{"compound": "Sc₂Pt₃Al₉ intermetallic", "space_group": "C2/c, monoclinic", "method": "r2SCAN", "free-carrier plasma frequency [eV]": 1.52, "Fermi velocity vF (rms) [×10⁵ m/s]": 2.38, "electrical resistivity times electron MFP [×10⁻¹⁶ Ω m²]": 56.4, "min. plasma freq. [eV]": 1.37, "maximum plasma frequency [eV]": 1.70, "product of bulk resistivity and mean free path (ρ0λ) along the optimal axis [×10⁻¹⁶ Ω m²]": 43.3}
{"compound": "Zn₃Al intermetallic", "space_group": "C2/m, monoclinic", "method": "r2SCAN", "400–700 nm absorption cross section per volume of a sphere in water in the small-particle limit [μm²/μm³]": 6.9, "700–1350 nm absorption cross section per volume of a sphere in water in the small-particle limit [μm²/μm³]": 0.56}
{"compound": "Ti₂V₂Ga₃ intermetallic", "space_group": "Cmmm, orthorhombic", "method": "r2SCAN", "V magnetic moment [μB]": 0.10}
{"compound": "Hf₃Ge₂ (hafnium germanide)", "space_group": "P4/mbm, tetragonal", "method": "r2SCAN", "density of states at the Fermi energy including spin-orbit interaction [per eV per atom]": 0.60}
{"compound": "Ag₃SeAt", "space_group": "P2₁, monoclinic", "method": "r²SCAN+rVV10", "⟨q_Bader⟩(Ag) [e]": 0.26, "⟨q_Bader⟩(Se) [e]": -0.54, "⟨q_Bader⟩(At) [e]": -0.25}
{"compound": "C16H24Mn2N2O10", "space_group": "P-1", "method": "r²SCAN+rVV10", "paramagnetic Curie–Weiss temperature [K]": -453}
{"compound": "Pd₂Ni₂TiZr₂As₄", "space_group": "Pm, monoclinic", "method": "r2SCAN", "free-carrier plasma frequency [eV]": 0.88, "Fermi velocity vF (rms) [×10⁵ m/s]": 2.17, "electrical resistivity times electron MFP [×10⁻¹⁶ Ω m²]": 149, "min. plasma freq. [eV]": 0.69, "maximum plasma frequency [eV]": 1.03, "product of bulk resistivity and mean free path (ρ0λ) along the optimal axis [×10⁻¹⁶ Ω m²]": 109}
{"compound": "Pd", "space_group": "R-3m", "method": "r2SCAN", "DOS at the Fermi level [per eV per atom]": 1.28}
{"compound": "YAu₄Ge₂ (yttrium gold germanide)", "space_group": "Cmmm, orthorhombic", "method": "r2SCAN", "4d orbital population per Y atom (occupied states)": 2.0, "centre of gravity of the occupied Y 4d states with respect to the Fermi energy [eV]": -2.91, "5d orbital population per Au atom (occupied states)": 9.7, "centre of gravity of the occupied Au 5d states with respect to the Fermi energy [eV]": -5.00, "4s orbital population per Ge atom (occupied states)": 1.4, "centre of gravity of the occupied Ge 4s states with respect to the Fermi energy [eV]": -9.72}
{"compound": "La₃P₂Se", "space_group": "P3̄m1, trigonal", "method": "r²SCAN+rVV10", "DOS at the Fermi level [per eV per atom]": 0.26}
{"compound": "BiCeOSe₂", "space_group": "P4/nmm, tetragonal", "method": "r2SCAN", "⟨q_Bader⟩(Ce) [e]": 2.10, "⟨q_Bader⟩(Bi) [e]": 1.08, "⟨q_Bader⟩(O) [e]": -1.31, "⟨q_Bader⟩(Se) [e]": -0.93}
{"compound": "CsYbGaS3", "space_group": "Cmcm", "method": "r²SCAN+rVV10", "free-carrier plasma frequency [eV]": 1.23, "Fermi velocity vF (rms) [×10⁵ m/s]": 1.59, "electrical resistivity times electron MFP [×10⁻¹⁶ Ω m²]": 87.3, "min. plasma freq. [eV]": 0.28, "maximum plasma frequency [eV]": 1.96, "product of bulk resistivity and mean free path (ρ0λ) along the optimal axis [×10⁻¹⁶ Ω m²]": 35.5}
{"compound": "YPd6Cu", "space_group": "P4/mmm", "method": "r2SCAN", "volume per atom [Å³ per atom]": 15.7}
{"compound": "Co5Ni4Pt4", "space_group": "I4/m", "method": "r2SCAN", "free-carrier plasma frequency [eV]": 4.61, "Fermi velocity vF (rms) [×10⁵ m/s]": 3.41, "electrical resistivity times electron MFP [×10⁻¹⁶ Ω m²]": 11.9, "min. plasma freq. [eV]": 4.26, "maximum plasma frequency [eV]": 4.78, "product of bulk resistivity and mean free path (ρ0λ) along the optimal axis [×10⁻¹⁶ Ω m²]": 11.6}
{"compound": "Ag₃CoF₆ (silver cobalt fluoride)", "space_group": "P2₁/c, monoclinic", "method": "HSE06", "magnitude of the largest Co magnetic moment within atomic spheres [μB]": 3.17, "magnitude of the largest F magnetic moment within atomic spheres [μB]": 0.13}
{"compound": "CsAgP2O6", "space_group": "P21/c", "method": "r2SCAN", "conduction-band effective mass at 18° from [101̄] [mₑ]": 0.58, "effective mass of electrons in the plane perpendicular to that direction [mₑ]": 0.53}